Calculated properties

At the PBEsol + defect scattering theory level, interstitial N in Al2Sc (Fd-3m) (remark: not checked against measurements) shows a dρ_0/dc (c → 0) of 24.7 μΩ cm per at.%.
At the ωB97X-D3(BJ) level, the transition state of the gas-phase silylation Nb(CH3O)5 + Si2H6 → Nb(CH3O)4(SiH3) + SiH3OCH3 (singlet path) shows a length of the breaking Nb–O bond of 2.17 angstrom, a bond order (Mayer) of the Nb–O bond undergoing cleavage of 0.36, a breaking Si–Si bond length of 2.51 angstrom, a Mayer bond order of the breaking Si-Si bond of 0.71, a r(Nb–Si) for the bond being formed of 2.90 angstrom and a Mayer's bond order for the nascent niobium-silicon bond of 0.38.
At the transition-state theory on rev-vdW-DF2//r²SCAN+rVV10 level, the reaction C5H13O2Si* + H2O → C5H14O2Si + OH* at a full inhibitor layer of trimethoxy(propyl)silane (bound by Si(nPr)(OMe)3 → SiC5H13O2* + CH2O* + ½ H2; 2.0 per nm²) on clean (110) facet of Mo (1.54 nm² supercell, gas pressure 10 Pa) (remark: r2SCAN+rVV10 missed its lab check on layers' densities and losses; other bonds change too) shows an EA (Arrhenius) for volatile product desorption at 250 °C of 1.16 eV and a 250 °C desorption rate constant of the gaseous product, as log10(k/s⁻¹) of 10.2.
At the DFT-r2SCAN level, Al on Ta's site in Al3Ta (I4/mmm) (D022 structure) shows a defect relaxation volume (256-site supercell) of 3.6 Å³, a minimum interatomic distance between the defect atom and Al of 2.74 angstrom and a Bader net charge of the aluminum atom forming the defect of 0.07 e.